Calculated properties

Calculations on a C atom (bonded to 3 H and N; one of 2 alike) of intact adsorbed 1,3-dimethylimidazol-2-ylidene on bare Co(0001) slab (coverage 1.19 per nm²) with r2SCAN+rVV10 yield a shortest C–H bond length of 1.09 Å, a largest bonded C–H distance of 1.10 Å, a d_C-N of 1.44 Å and a height relative to the topmost heavy atom of the surface before adsorption of 2.8 Å. Calculations on a C atom (bonded to 3 H and C) of intact adsorbed HNEtMe on bare Ir(111) slab (coverage 0.98 per nm²) with r2SCAN+rVV10 yield a shortest C–H bond length of 1.09 Å, a largest bonded C–H distance of 1.10 Å, a bonded C–C distance of 1.51 Å and a height relative to the topmost heavy atom of the surface before adsorption of 3.3 Å. With r2SCAN+rVV10, we obtain for a C atom (in CH3AlCl; bonded to 3 H and Al) of the adsorbed product of the step O-H* + AlMe2Cl → O-AlMeCl* + CH4 on hydroxylated monoclinic HfO2(001), with 7.6 bridging OH per nm² (coverage 0.95 per nm²) (remark: the product may have lower forms) a shortest C–H bond length of 1.09 Å, a largest bonded C–H distance of 1.10 Å, a d_C-Al of 1.96 Å and a height relative to the topmost heavy atom of the surface before adsorption of 2.6 Å. With r2SCAN+rVV10, we obtain for a C atom (in CH3; bonded to 3 H, and to Al of the surface) of reacted InMe3 (split into C2H6In (on Al and F) and CH3 (on Al)) on AlN(0001), with three F for every four top Al atoms (coverage 1.00 per nm²) (remark: the slab has an unscreened polarization field; other products may be lower) a shortest C–H bond length of 1.09 Å, a largest bonded C–H distance of 1.10 Å, a d(C–Al_surf) of 1.96 Å and a height relative to the topmost heavy atom of the surface before adsorption of 0.3 Å. With r2SCAN+rVV10, we obtain for a C atom (bonded to 2 H, N and C; C-N 1.46 Å, C-C 1.53 Å; one of 2 alike) of intact adsorbed Hf(NEtMe)4 on Si(100)-p(2×2) (clean, buckled dimers) (coverage 0.42 per nm²) a shortest C–H bond length of 1.09 Å, a largest bonded C–H distance of 1.10 Å and a height relative to the topmost heavy atom of the surface before adsorption of 3.5 Å. Calculations on a C atom (bonded to 2 H, N and C; one of 6 alike) of intact adsorbed Ta(NtBu)(NEt2)3 on TiSi2(001) (Strukturbericht C54, clean surface) (coverage 0.64 per nm²) with r2SCAN+rVV10 (remark: the thin slab distorts; the surface is metastable, as it has a lower form; partly dissociated, with a bond stretched by over 18%; at best metastable, as a reacted form is lower; a bond of the surface opens) yield a shortest C–H bond length of 1.09 Å, a largest bonded C–H distance of 1.10 Å, a d_C-N of 1.49 Å, a bonded C–C distance of 1.53 Å and a height relative to the topmost heavy atom of the surface before adsorption of 3.0 Å. With r2SCAN+rVV10, we obtain for a C atom (in C8H24GeO2SbSi2; bonded to 3 H and Si; one of 6 alike) of the adsorbed product of the step O-Ge(OMe)3* + Sb(SiMe3)3 → O-Ge(OMe)2(Sb(SiMe3)2)* + SiMe3(OMe) (earlier: Ge(OMe)4 binds at O-H and loses OMe as MeOH) on α-cristobalite SiO2(101) with 4.9 single silanols per nm² (coverage 0.61 per nm²) (remark: the product may have lower forms) a shortest C–H bond length of 1.09 Å, a largest bonded C–H distance of 1.10 Å, a d_C-Si of 1.86 Å and a height relative to the topmost heavy atom of the surface before adsorption of 2.4 Å. With r2SCAN+rVV10, we obtain for a C atom (in C2H6Al; bonded to 3 H and Al; one of 2 alike) of the adsorbed product of the step AlMe3 → AlMe2* + Me* on bare Al(111) (coverage 0.91 per nm²) (remark: the product may have lower forms) a shortest C–H bond length of 1.09 Å, a largest bonded C–H distance of 1.10 Å, a d_C-Al of 1.97 Å and a height relative to the topmost heavy atom of the surface before adsorption of 3.4 Å. Calculations on a C atom (in C2H5; bonded to 3 H and C; 2.4 Å above the adsorbate-free surface's top heavy atom) of reacted AlEt3 (split into C2H5Al (on Ga and N) and 2 × C2H5 (on Ga)) on clean GaN(10-10) (coverage 1.01 per nm²) with r2SCAN+rVV10 (remark: other products may be lower) yield a shortest C–H bond length of 1.09 Å, a largest bonded C–H distance of 1.10 Å and a bonded C–C distance of 1.53 Å. Calculations on a C atom (in C3H9Si; bonded to 3 H and Si; C-Si 1.88 Å) of reacted SiMe3Cl (split into C3H9Si (on O) and Cl (on Y)) on hydroxylated bixbyite Y2O3(111), with 3.1 bridging OH per nm² (coverage 0.52 per nm²) with r2SCAN+rVV10 (remark: other products may be lower) yield a shortest C–H bond length of 1.09 Å, a largest bonded C–H distance of 1.10 Å and a height relative to the topmost heavy atom of the surface before adsorption of 2.5 Å. Calculations on a C atom (in C5H14NOSn; bonded to 3 H and C; one of 2 alike) of the adsorbed product of the step O-Sn(iPr)(NMe2)2* + H2O → O-Sn(iPr)(NMe2)(OH)* + HNMe2 (earlier: Sn(iPr)(NMe2)3 binds at O-H and loses NMe2 as HNMe2) on amorphous InGaZnO4 with 6.9 OH groups/nm² (coverage 0.86 per nm²) with r2SCAN+rVV10 (remark: one small patch, and a learned potential made the glass; the surface is metastable, as it has a lower form; the product may have lower forms) yield a shortest C–H bond length of 1.09 Å, a largest bonded C–H distance of 1.10 Å, a bonded C–C distance of 1.52 Å and a height relative to the topmost heavy atom of the surface before adsorption of 2.6 Å. Calculations on a C atom (bonded to 3 H and N; one of 4 alike) of intact adsorbed Hf(NEtMe)4 on bare W(110) slab (coverage 0.67 per nm²) with r2SCAN+rVV10 yield a shortest C–H bond length of 1.09 Å, a largest bonded C–H distance of 1.11 Å, a d_C-N of 1.47 Å and a height relative to the topmost heavy atom of the surface before adsorption of 2.9 Å. With r2SCAN+rVV10, we obtain for a C atom (bonded to 2 H, N and C; one of 2 alike) of intact adsorbed HNEt2 on bare Cu(111) (coverage 1.14 per nm²) a shortest C–H bond length of 1.09 Å, a largest bonded C–H distance of 1.10 Å, a d_C-N of 1.48 Å, a bonded C–C distance of 1.52 Å and a height relative to the topmost heavy atom of the surface before adsorption of 2.9 Å. With r2SCAN+rVV10, we obtain for a C atom (bonded to 3 H and N; one of 8 alike) of intact adsorbed Hf(NMe2)4 on bare Pd(111) (coverage 0.95 per nm²) a shortest C–H bond length of 1.09 Å, a largest bonded C–H distance of 1.10 Å, a d_C-N of 1.47 Å and a height relative to the topmost heavy atom of the surface before adsorption of 2.8 Å. With r2SCAN+rVV10, we obtain for a C atom (in C4H10AlO; bonded to 3 H and Al) of the adsorbed product of the step O-H* + AlMe2(OiPr) → O-AlMe(OiPr)* + CH4 on hydroxylated monoclinic ZrO2(001), with 7.5 bridging OH per nm² (coverage 0.93 per nm²) (remark: the product may have lower forms) a shortest C–H bond length of 1.09 Å, a largest bonded C–H distance of 1.10 Å, a d_C-Al of 1.97 Å and a height relative to the topmost heavy atom of the surface before adsorption of 2.5 Å. Calculations on a C atom (in C4H12InN2; bonded to 3 H and N; C-N 1.46 Å; one of 2 alike) of the adsorbed product of the step O-H* + In(NMe2)3 → O-In(NMe2)2* + HNMe2 on hydroxyl-terminated wurtzite ZnO(0001) with bridging OH at a surface density of 5.6 nm⁻² (coverage 0.92 per nm²) with r2SCAN+rVV10 (remark: the slab has an unscreened polarization field; the product may have lower forms) yield a shortest C–H bond length of 1.09 Å, a largest bonded C–H distance of 1.10 Å and a height relative to the topmost heavy atom of the surface before adsorption of 1.4 Å.